DFT results

Calculations on a ZnCdSe (Zn content 37.5%)/Hg₀.₁₈₇₅Zn₀.₁₈₇₅Cd₀.₁₈₇₅Mg₀.₄₃₇₅S₀.₁₈₇₅Se₀.₈₁₂₅ heterostructure on InP(001) with HSE06 + spin-orbit coupling yield a conduction band offset Ec(Hg₀.₁₈₇₅Zn₀.₁₈₇₅Cd₀.₁₈₇₅Mg₀.₄₃₇₅S₀.₁₈₇₅Se₀.₈₁₂₅) − Ec(Zn₀.₃₇₅Cd₀.₆₂₅Se) of 0.112 eV, a valence band offset Ev(Zn₀.₃₇₅Cd₀.₆₂₅Se) − Ev(Hg₀.₁₈₇₅Zn₀.₁₈₇₅Cd₀.₁₈₇₅Mg₀.₄₃₇₅S₀.₁₈₇₅Se₀.₈₁₂₅) of 0.287 eV, a calculated band gap of Zn₀.₃₇₅Cd₀.₆₂₅Se of 1.62 eV and a calculated band gap of Hg₀.₁₈₇₅Zn₀.₁₈₇₅Cd₀.₁₈₇₅Mg₀.₄₃₇₅S₀.₁₈₇₅Se₀.₈₁₂₅ of 2.02 eV. Calculations on GaAs0.5625Sb0.4375/In0.5625Ga0.4375As0.8125Sb0.1875 on InP(001) with HSE06 + spin-orbit coupling yield a conduction band offset Ec(In₀.₅₆₂₅Ga₀.₄₃₇₅As₀.₈₁₂₅Sb₀.₁₈₇₅) − Ec(GaAs₀.₅₆₂₅Sb₀.₄₃₇₅) of -0.383 eV, a valence band offset Ev(GaAs₀.₅₆₂₅Sb₀.₄₃₇₅) − Ev(In₀.₅₆₂₅Ga₀.₄₃₇₅As₀.₈₁₂₅Sb₀.₁₈₇₅) of 0.0999 eV, a calculated band gap of GaAs₀.₅₆₂₅Sb₀.₄₃₇₅ of 0.690 eV and a calculated band gap of In₀.₅₆₂₅Ga₀.₄₃₇₅As₀.₈₁₂₅Sb₀.₁₈₇₅ of 0.407 eV. With a dielectric-dependent hybrid + spin-orbit coupling, we obtain for a KTa₀.₅Sb₀.₅O₃/silver tantalate heterostructure on NdScO₃(001) (remark: this method failed a lab check: barrier for electrons) a conduction band offset Ec(AgTaO₃) − Ec(KTa₀.₅Sb₀.₅O₃) of -0.595 eV. Calculations on an InGaAs (In content 93.75%)/AlAsSb (Sb content 50%) heterostructure on GaSb(001) with HSE06 + spin-orbit coupling yield a conduction band offset Ec(AlAs₀.₅Sb₀.₅) − Ec(In₀.₉₃₇₅Ga₀.₀₆₂₅As) of 1.08 eV, a valence band offset Ev(In₀.₉₃₇₅Ga₀.₀₆₂₅As) − Ev(AlAs₀.₅Sb₀.₅) of 0.00250 eV, a calculated band gap of In₀.₉₃₇₅Ga₀.₀₆₂₅As of 0.241 eV and a calculated band gap of AlAs₀.₅Sb₀.₅ of 1.32 eV. Calculations on In0.5625Al0.125Ga0.3125As/In0.625Al0.375P on InP(001) with HSE06 + spin-orbit coupling yield a conduction band offset Ec(In₀.₆₂₅Al₀.₃₇₅P) − Ec(In₀.₅₆₂₅Al₀.₁₂₅Ga₀.₃₁₂₅As) of 0.731 eV, a valence band offset Ev(In₀.₅₆₂₅Al₀.₁₂₅Ga₀.₃₁₂₅As) − Ev(In₀.₆₂₅Al₀.₃₇₅P) of 0.435 eV, a calculated band gap of In₀.₅₆₂₅Al₀.₁₂₅Ga₀.₃₁₂₅As of 0.771 eV and a calculated band gap of In₀.₆₂₅Al₀.₃₇₅P of 1.94 eV. With HSE06 + spin-orbit coupling, we obtain for an In₀.₂₅Ga₀.₇₅As₀.₄₃₇₅P₀.₅₆₂₅/AlAsP (P content 62.5%) heterostructure on GaAs(001) a conduction band offset Ec(AlAs₀.₃₇₅P₀.₆₂₅) − Ec(In₀.₂₅Ga₀.₇₅As₀.₄₃₇₅P₀.₅₆₂₅) of -0.237 eV, a valence band offset Ev(In₀.₂₅Ga₀.₇₅As₀.₄₃₇₅P₀.₅₆₂₅) − Ev(AlAs₀.₃₇₅P₀.₆₂₅) of 0.534 eV, a calculated band gap of In₀.₂₅Ga₀.₇₅As₀.₄₃₇₅P₀.₅₆₂₅ of 1.60 eV and a calculated band gap of AlAs₀.₃₇₅P₀.₆₂₅ of 1.90 eV. With HSE06 + spin-orbit coupling, we obtain for an indium arsenide/AlAsSb (Sb content 87.5%) heterostructure on GaSb(001) a conduction band offset Ec(AlAs₀.₁₂₅Sb₀.₈₇₅) − Ec(InAs) of 1.38 eV, a valence band offset Ev(InAs) − Ev(AlAs₀.₁₂₅Sb₀.₈₇₅) of -0.131 eV, a calculated band gap of InAs of 0.263 eV and a calculated band gap of AlAs₀.₁₂₅Sb₀.₈₇₅ of 1.51 eV. Calculations on an In₀.₆₂₅Ga₀.₃₇₅As₀.₉₃₇₅P₀.₀₆₂₅/In₀.₇₅Al₀.₂₅As₀.₂₅P₀.₇₅ heterostructure on InP(001) with HSE06 + spin-orbit coupling yield a conduction band offset Ec(In₀.₇₅Al₀.₂₅As₀.₂₅P₀.₇₅) − Ec(In₀.₆₂₅Ga₀.₃₇₅As₀.₉₃₇₅P₀.₀₆₂₅) of 0.550 eV, a valence band offset Ev(In₀.₆₂₅Ga₀.₃₇₅As₀.₉₃₇₅P₀.₀₆₂₅) − Ev(In₀.₇₅Al₀.₂₅As₀.₂₅P₀.₇₅) of 0.408 eV, a calculated band gap of In₀.₆₂₅Ga₀.₃₇₅As₀.₉₃₇₅P₀.₀₆₂₅ of 0.595 eV and a calculated band gap of In₀.₇₅Al₀.₂₅As₀.₂₅P₀.₇₅ of 1.55 eV. With HSE06 + spin-orbit coupling, we obtain for an AlGaAs (Al content 6.25%)/In₀.₄₃₇₅Ga₀.₅₆₂₅As₀.₃₁₂₅P₀.₆₈₇₅ heterostructure on GaAs(001) a conduction band offset Ec(In₀.₄₃₇₅Ga₀.₅₆₂₅As₀.₃₁₂₅P₀.₆₈₇₅) − Ec(Al₀.₀₆₂₅Ga₀.₉₃₇₅As) of -0.00308 eV, a valence band offset Ev(Al₀.₀₆₂₅Ga₀.₉₃₇₅As) − Ev(In₀.₄₃₇₅Ga₀.₅₆₂₅As₀.₃₁₂₅P₀.₆₈₇₅) of 0.195 eV, a calculated band gap of Al₀.₀₆₂₅Ga₀.₉₃₇₅As of 1.37 eV and a calculated band gap of In₀.₄₃₇₅Ga₀.₅₆₂₅As₀.₃₁₂₅P₀.₆₈₇₅ of 1.57 eV. With HSE06 + spin-orbit coupling, we obtain for an In₀.₃₇₅Ga₀.₆₂₅As₀.₇₅P₀.₂₅/aluminum arsenide heterostructure on GaAs(001) a conduction band offset Ec(AlAs) − Ec(In₀.₃₇₅Ga₀.₆₂₅As₀.₇₅P₀.₂₅) of 0.304 eV, a valence band offset Ev(In₀.₃₇₅Ga₀.₆₂₅As₀.₇₅P₀.₂₅) − Ev(AlAs) of 0.570 eV, a calculated band gap of In₀.₃₇₅Ga₀.₆₂₅As₀.₇₅P₀.₂₅ of 1.10 eV and a calculated band gap of AlAs of 1.97 eV. Calculations on a SiGe (Ge content 53.125%)/SiGe (Ge content 18.75%) heterostructure on Si₀.₇₅Ge₀.₂₅(001) with HSE06 + spin-orbit coupling yield a conduction band offset Ec(Si₀.₈₁₂₅Ge₀.₁₈₇₅) − Ec(Si₀.₄₆₈₇₅Ge₀.₅₃₁₂₅) of -0.201 eV, a valence band offset Ev(Si₀.₄₆₈₇₅Ge₀.₅₃₁₂₅) − Ev(Si₀.₈₁₂₅Ge₀.₁₈₇₅) of 0.329 eV, a calculated band gap of Si₀.₄₆₈₇₅Ge₀.₅₃₁₂₅ of 0.879 eV and a calculated band gap of Si₀.₈₁₂₅Ge₀.₁₈₇₅ of 1.01 eV. Calculations on In0.5625Al0.0625Ga0.375As/In0.5Al0.3125Ga0.1875As on InP(001) with HSE06 + spin-orbit coupling yield a conduction band offset Ec(In₀.₅Al₀.₃₁₂₅Ga₀.₁₈₇₅As) − Ec(In₀.₅₆₂₅Al₀.₀₆₂₅Ga₀.₃₇₅As) of 0.274 eV, a valence band offset Ev(In₀.₅₆₂₅Al₀.₀₆₂₅Ga₀.₃₇₅As) − Ev(In₀.₅Al₀.₃₁₂₅Ga₀.₁₈₇₅As) of 0.149 eV, a calculated band gap of In₀.₅₆₂₅Al₀.₀₆₂₅Ga₀.₃₇₅As of 0.691 eV and a calculated band gap of In₀.₅Al₀.₃₁₂₅Ga₀.₁₈₇₅As of 1.11 eV. With a dielectric-dependent hybrid + spin-orbit coupling, we obtain for a β-(Al₀.₁₂₅Ga₀.₈₇₅)₂O₃/β-(Al₀.₆₂₅Ga₀.₃₇₅)₂O₃ heterostructure on β-Ga₂O₃(010) a conduction band offset Ec(β-(Al0.625Ga0.375)2O3) − Ec(β-(Al0.125Ga0.875)2O3) of 1.02 eV, a calculated band gap of β-(Al0.125Ga0.875)2O3 of 5.24 eV and a calculated band gap of β-(Al0.625Ga0.375)2O3 of 6.37 eV. Calculations on In0.375Ga0.625As/AlAs on In0.125Ga0.875As(001) with HSE06 + spin-orbit coupling yield a conduction band offset Ec(AlAs) − Ec(In₀.₃₇₅Ga₀.₆₂₅As) of 0.483 eV, a valence band offset Ev(In₀.₃₇₅Ga₀.₆₂₅As) − Ev(AlAs) of 0.659 eV, a calculated band gap of In₀.₃₇₅Ga₀.₆₂₅As of 0.792 eV and a calculated band gap of AlAs of 1.93 eV. With a dielectric-dependent hybrid + spin-orbit coupling, we obtain for a calcium stannate/silver niobate heterostructure on SrTiO₃(001) (remark: this method failed a lab check: barrier for electrons) a conduction band offset Ec(AgNbO₃) − Ec(CaSnO₃) of -1.36 eV. With HSE06 + spin-orbit coupling, we obtain for a SiGe (Ge content 59.375%)/SiGe (Ge content 6.25%) heterostructure on Si(001) a conduction band offset Ec(Si₀.₉₃₇₅Ge₀.₀₆₂₅) − Ec(Si₀.₄₀₆₂₅Ge₀.₅₉₃₇₅) of -0.194 eV, a valence band offset Ev(Si₀.₄₀₆₂₅Ge₀.₅₉₃₇₅) − Ev(Si₀.₉₃₇₅Ge₀.₀₆₂₅) of 0.554 eV, a calculated band gap of Si₀.₄₀₆₂₅Ge₀.₅₉₃₇₅ of 0.713 eV and a calculated band gap of Si₀.₉₃₇₅Ge₀.₀₆₂₅ of 1.07 eV. With HSE06 + spin-orbit coupling, we obtain for an InGaAs (In content 87.5%)/In₀.₃₇₅Al₀.₆₂₅As₀.₁₂₅Sb₀.₈₇₅ heterostructure on In₀.₈₇₅Al₀.₁₂₅As(001) a conduction band offset Ec(In₀.₃₇₅Al₀.₆₂₅As₀.₁₂₅Sb₀.₈₇₅) − Ec(In₀.₈₇₅Ga₀.₁₂₅As) of 1.31 eV, a valence band offset Ev(In₀.₈₇₅Ga₀.₁₂₅As) − Ev(In₀.₃₇₅Al₀.₆₂₅As₀.₁₂₅Sb₀.₈₇₅) of -0.461 eV, a calculated band gap of In₀.₈₇₅Ga₀.₁₂₅As of 0.338 eV and a calculated band gap of In₀.₃₇₅Al₀.₆₂₅As₀.₁₂₅Sb₀.₈₇₅ of 1.18 eV. Calculations on an InGaAs (In content 56.25%)/AlAsSb (Sb content 6.25%) heterostructure on InP(001) with HSE06 + spin-orbit coupling yield a conduction band offset Ec(AlAs₀.₉₃₇₅Sb₀.₀₆₂₅) − Ec(In₀.₅₆₂₅Ga₀.₄₃₇₅As) of 0.632 eV, a valence band offset Ev(In₀.₅₆₂₅Ga₀.₄₃₇₅As) − Ev(AlAs₀.₉₃₇₅Sb₀.₀₆₂₅) of 0.326 eV, a calculated band gap of In₀.₅₆₂₅Ga₀.₄₃₇₅As of 0.601 eV and a calculated band gap of AlAs₀.₉₃₇₅Sb₀.₀₆₂₅ of 1.56 eV. With HSE06 + spin-orbit coupling, we obtain for a HgCdTe (Hg content 68.75%)/Cd₀.₈₇₅Mg₀.₁₂₅Se₀.₃₇₅Te₀.₆₂₅ heterostructure on CdTe(001) a conduction band offset Ec(Cd₀.₈₇₅Mg₀.₁₂₅Se₀.₃₇₅Te₀.₆₂₅) − Ec(Hg₀.₆₈₇₅Cd₀.₃₁₂₅Te) of 0.656 eV, a valence band offset Ev(Hg₀.₆₈₇₅Cd₀.₃₁₂₅Te) − Ev(Cd₀.₈₇₅Mg₀.₁₂₅Se₀.₃₇₅Te₀.₆₂₅) of 0.473 eV, a calculated band gap of Hg₀.₆₈₇₅Cd₀.₃₁₂₅Te of 0.105 eV and a calculated band gap of Cd₀.₈₇₅Mg₀.₁₂₅Se₀.₃₇₅Te₀.₆₂₅ of 1.23 eV. With HSE06 + spin-orbit coupling, we obtain for an In₀.₃₇₅Ga₀.₆₂₅As₀.₆₂₅P₀.₃₇₅/AlGaAs (Al content 43.75%) heterostructure on GaAs(001) a conduction band offset Ec(Al₀.₄₃₇₅Ga₀.₅₆₂₅As) − Ec(In₀.₃₇₅Ga₀.₆₂₅As₀.₆₂₅P₀.₃₇₅) of 0.477 eV, a valence band offset Ev(In₀.₃₇₅Ga₀.₆₂₅As₀.₆₂₅P₀.₃₇₅) − Ev(Al₀.₄₃₇₅Ga₀.₅₆₂₅As) of 0.186 eV, a calculated band gap of In₀.₃₇₅Ga₀.₆₂₅As₀.₆₂₅P₀.₃₇₅ of 1.25 eV and a calculated band gap of Al₀.₄₃₇₅Ga₀.₅₆₂₅As of 1.92 eV. Calculations on NaSbO3/AgSbO3 on LSAT(001) with a dielectric-dependent hybrid + spin-orbit coupling (remark: this method failed a lab check: barrier for electrons) yield a conduction band offset Ec(AgSbO₃) − Ec(NaSbO₃) of -1.04 eV. With a dielectric-dependent hybrid + spin-orbit coupling, we obtain for a silver niobate/NaTa₀.₅Sb₀.₅O₃ heterostructure on Ba₀.₅Pb₀.₅TiO₃(001) (remark: this method failed a lab check: barrier for electrons) a conduction band offset Ec(NaTa₀.₅Sb₀.₅O₃) − Ec(AgNbO₃) of 1.36 eV. With HSE06 + spin-orbit coupling, we obtain for a cadmium selenide/ZnMgTe (Zn content 50%) heterostructure on ZnTe(110) a conduction band offset Ec(Zn₀.₅Mg₀.₅Te) − Ec(CdSe) of 1.58 eV, a valence band offset Ev(CdSe) − Ev(Zn₀.₅Mg₀.₅Te) of -0.560 eV, a calculated band gap of CdSe of 1.38 eV and a calculated band gap of Zn₀.₅Mg₀.₅Te of 2.40 eV. Calculations on an In₀.₇₅Ga₀.₂₅As₀.₅₆₂₅P₀.₄₃₇₅/InAsP (P content 68.75%) heterostructure on InP(001) with HSE06 + spin-orbit coupling yield a conduction band offset Ec(InAs₀.₃₁₂₅P₀.₆₈₇₅) − Ec(In₀.₇₅Ga₀.₂₅As₀.₅₆₂₅P₀.₄₃₇₅) of 0.0620 eV, a valence band offset Ev(In₀.₇₅Ga₀.₂₅As₀.₅₆₂₅P₀.₄₃₇₅) − Ev(InAs₀.₃₁₂₅P₀.₆₈₇₅) of 0.0645 eV, a calculated band gap of In₀.₇₅Ga₀.₂₅As₀.₅₆₂₅P₀.₄₃₇₅ of 0.894 eV and a calculated band gap of InAs₀.₃₁₂₅P₀.₆₈₇₅ of 1.02 eV.